DFT results

HZO (P2_1, no. 4), Ce substitutional on Zr, alloy with ordered site occupancies by DFT (r2SCAN) (remark: this charge state isn't settled) => Bader charge of the Ce atom in charge state +2 2.41 e
α-Al2O3 (R-3c), Ce on Al's site by DFT (r2SCAN) => Bader charge of the Ce atom in charge state +1 2.35 e, Bader charge of the Ce atom in charge state 0 2.02 e
wurtzite indium nitride (P6_3mc, no. 186), Ce substitutional on In by DFT (r2SCAN) => Bader charge of the Ce atom in charge state +1 2.07 e
hexagonal lanthana (P-3m1, no. 164), Ce substitutional on La by DFT (r2SCAN) (remark: this charge state isn't settled; may be far off, from a poor partition) => Bader charge of the Ce atom in charge state -1 1.92 e, Bader charge of the Ce atom in charge state -3 1.60 e
β-Si3N4 (P63/m), Ce on Si's site by DFT (r2SCAN) (remark: this charge state isn't settled) => Bader charge of the Ce atom in charge state +2 2.14 e